Simulation summary

At the PET-MAD-S 1.6 (machine-learned potential) level, HgS₄SnZn₂ in No. 121 (-1% (001) biaxial strain) shows a strain-induced change in total energy of 0.679 meV atom⁻¹ and a half-trace of the in-plane stress tensor (compression negative) of -0.455 GPa.

According to vdW-DF3-opt1, Pt₅V₃ in No. 123 has a heat of formation of -0.55 eV/atom.

At the DFT (PBEsol) level, MoNbPt₂Si₆W in No. 1 (P1 configuration, 0% heteroatomic pairs) shows an energy relative to the ordered Cm structure of -2.835 meV atom⁻¹.

According to PBEsol+DMFT, Al₂FeV in No. 67 has a largest paramagnetic-state d-shell local moment at long times of 0.474 μ_B, a max. instantaneous d moment of 1.918 μ_B and a quasiparticle mass renormalisation of 1.468.

According to hybrid DFT (HSE06), Fe₃GaN in No. 63 (+0.5% (001) biaxial strain) has a calculated energy gap of 0.00 eV.

According to OFR2, FeO₆RuSr₂ in No. 12 (remark: doubtful: it includes the strain energy of another functional's geometry) has a heat of formation of -2.03 eV/atom.

At the DFT (r2SCAN) level, Al₂Co₂Y in No. 139 shows a lattice parameter a of 3.954 Å, a lattice constant c of 10.12 Å, a ρ of 5.473 g cm⁻³ and a mean NN distance of 2.446 Å.

According to PET-OMat-S (machine-learned potential), Pb₄S₃ in No. 166 has an incompressibility of 37 GPa.